Calculated properties

crystal & space group & system & functional & remark & result \\
\hline
hexagonal BN & - & B-site Ce & r2SCAN+rVV10 with HSE06 band edges & not checked against measurements & lattice relaxation energy for electron capture by the +1 charge state 0.42 eV; average phonon energy ⟨ħω⟩ for electron trapping at a defect of charge +1 115 meV; HR factor S, lower limit (e⁻ capture, charge state +1) 3.6; classical barrier height E$_{b}$ for radiationless electron capture at defect charge +1 3.91 eV \\
OSG (SiCOH) with a Si-CH$_{2}$-Si to Si-O-Si ratio of 1:3 (Si$_{32}$C$_{16}$O$_{48}$H$_{32}$ cell) & - & reaction Si-C + HBr → Si-Br + H-C of one molecule with one Si-C bond, at one 1.87 Å bond picked for a low transition state, with the attacked Si bonded to 2 O and 2 C, and the leaving C to 2 H and 2 Si at angles of 108°, 108° and 120° to the bond & r2SCAN+rVV10 & the glass is a bond-switching model; rough, as the saddle's unstable mode wasn't resolved & ZPE of the transition state minus that of the free gas and the empty glass 0.10 eV \\
hydroxylated hexagonal La2O3(0001), with 10.0 OH per nm² & - & reaction O-Zr(C5H5)(NMe2)2* + H2O → O-Zr(C5H5)(NMe2)(OH)* + HNMe2 (co-reactant's ligand exchange; following O-H* + ZrCp(NMe2)3 → O-Zr(C5H5)(NMe2)2* + HNMe2; the grafted Zr is bonded to one O and one OH of the surface), 1.20 nm² cell & HSE06-D3(BJ)//r2SCAN+rVV10 & r2SCAN+rVV10 missed its lab check on barriers; the barrier may be largely the molecule's release from another site & barrier height referenced to the adsorbed state 0.56 eV; E$_{TS}$ relative to separated reactants -0.30 eV; backward barrier from the adsorbed products 0.64 eV \\
4H-SiC & P63mc & C on Si's site next to Cl on C's site, 4H polytype, charge 0, Cs symmetry & PBEsol at r2SCAN's lattice & - & interatomic distance d_C–C from the defect C, averaged over 3 adjacent C atoms 1.580 Å \\
reactant complex of the gas-phase protolysis Cu(dmap)2 + N2H4 → Cu(NH2NH)(dmap) + Hdmap & - & doublet; Hdmap: 1-dimethylamino-2-propanol, dmap: 1-dimethylamino-2-propoxide & PBE0-D3(BJ)//ωB97X-D3(BJ) & not checked against measurements & relative enthalpy ΔH at 298 K (isolated reactants taken as zero) -44.3 kJ mol⁻¹ \\
bare Cu(100) & - & C atom (bonded to H and 2 C, and to Cu of the surface) of intact adsorbed hexafluoroacetylacetone (enol), coverage 0.99 per nm² & r2SCAN on r2SCAN+rVV10 geometries & - & Bader effective charge of carbon in the ground state -0.13 e; Bader charge of C with the core hole (hole charge included) -1.23 e; Bader electrons gained by the adsorbate upon core-hole creation (overestimates the charge transfer) 0.73 \\
previously adsorbate-free (110) face of rutile-structure GeO$_{2}$ loaded with 5.6 HCl per square nanometer & - & removal of one surface atom as H2O(g), 1.07 nm² cell & RPBE//r2SCAN+rVV10 & not checked against measurements; an upper bound; sensitive to the slab's thickness & lowest-energy removal cost among the sites examined, any ligands taken off the surface 0.63 eV \\
α-Al$_{2}$O$_{3}$ & - & O vacancy neighboring Al-site Hf, charge -2, spin 1/2, about C1 symmetry, nucleus: O with 3 Al at 1.83 to 1.99 Å and 1 Hf at 2.11 Å, 2.11 Å from the atom with the most spin & r2SCAN on HSE06 geometries & - & electric quadrupole interaction constant eQV_zz/h of O-17 2.94 MHz; net unpaired spin inside the atomic Voronoi polyhedron 0.070 electrons \\
reaction Ni(EtCp)2(g) + 3 AlH3(N(CH3)3)(g) → NiAl3(s) + 2 EtCpH(g) + 3 N(CH3)3(g) + 7/2 H2(g) & - & EtCpH: 1-ethylcyclopentadiene & ωB97M-V with measured sublimation enthalpies and rev-vdW-DF2's formation energy of the solid & this method missed its lab check & reaction enthalpy at 298 K -1.91 eV \\
dissociation of adsorbed Ru(dmbd)(CO)$_{3}$ into adsorbed Ru(CO)$_{3}$ and adsorbed dmbd on Ru(10-15) carrying 5.9 preadsorbed NH per nm² & - & 1.69 nm² cell, dmbd: 2,3-dimethylbutadiene & r2SCAN+rVV10//rev-vdW-DF2 & the same calculation in rev-vdW-DF2 missed its lab check on clean surfaces' barriers; the layer rearranges into a higher form than its reference, and a lower one may exist; the search may have missed a lower arrangement of the layer; the clean surface was searched harder than the layer & change in apparent activation energy relative to the clean surface, both measured from the gas phase 2.32 eV \\
nitrogen interstitial close to the amorphous Al$_{2}$O$_{3}$/amorphous InGa$_{3}$Zn$_{2}$O$_{8}$ interface & - & 0.7 Å into the amorphous InGa3Zn2O8 from interface 2, bonded to 1 In + 2 O at charge +3, bonded to 1 Ga + 1 O + 2 Zn at charge -1 & TASK & one site in one model; includes a wider rearrangement of the stack; the same calculation in HSE06 missed its lab check & Hubbard U of the defect level, U_eff, with q = +1 as the middle charge state 0.61 eV; Hubbard U of the defect level, U_eff, with q = 0 as the middle charge state 0.59 eV \\
α-cristobalite SiO2(101) with 4.9 single silanols per nm² & - & band of the O-H stretch of weakly hydrogen-bonded OH bonded to Si (2 modes per cell) at the reacting site after the step O-H* + SiMe3(NMe2) → O-SiMe3* + HNMe2, 1.6 nm² cell & r2SCAN+rVV10 & such values missed their lab check in r2SCAN+rVV10; the product may have lower forms & harmonic vibrational frequency (intensity-weighted average) 3776 1/cm; harmonic freq. (deuterated, H → D) 2750 1/cm \\
SiIOCH3 adsorbed on Si-terminated HfSi(210) (axes b < c < a) & - & - & r2SCAN+rVV10//rev-vdW-DF2 & the same calculation in rev-vdW-DF2 missed its lab check & formation energy with gas-phase CH$_{4}$, H$_{2}$O, SiH$_{4}$, HI and H$_{2}$ molecules as reference -1.83 eV \\
Ni2Si & Pnma & Zn on Ni's site, the lowest of the inequivalent sites, rich limits set by the pure elements or spontaneous vacancies, ignoring other compounds & RPBE on r2SCAN geometries & not checked against measurements & solution energy of Zn under Ni-rich conditions, relative to bulk Zn 1.25 eV; solution energy of Zn under Si-rich conditions, relative to bulk Zn 0.48 eV \\
V_O–H complex near the Si(001)/SiO$_{2}$ interface & - & 5.3 Å into the amorphous SiO2 from interface 1 & HSE06 hybrid DFT & one site in one model & total spin magnetisation in charge state 0 1 Bohr magnetons; length of the shortest bond formed by the H atom, with Si, charge state 0 1.456 Å; IAO-based partial atomic charge on H at total charge 0 -0.19 e; maximum Hirshfeld spin moment on a single atom (Si), charge state 0 0.62 Bohr magnetons \\
free-standing (111) slab of polar orthorhombic (Pca21) Hf$_{0.5}$Zr$_{0.5}$O$_{2}$ with 6 cation layers & - & polar axis c, Hf and Zr in alternate planes, with 1 × (OH⁻ added on the positive face and H⁺ added on the negative face), doped with 2 La for Hf and 1 O vacancy per 45 Å² cell, dopants in the middle layers & one-shot HSE06 on r2SCAN+rVV10 orbitals and geometries & not checked against measurements; the doped film is only metastable; sensitive to the arrangement of H; the k-mesh can miss a band edge & ionisation energy of the positively polarised face 7.36 eV; ionization energy (IE) at the face with negative polarization charge 6.71 eV; depth of the conduction band minimum below the vacuum level of the positive polar face 2.09 eV; EA (negative polar face) 1.45 eV; computed energy gap (counting any surface states) 5.27 eV \\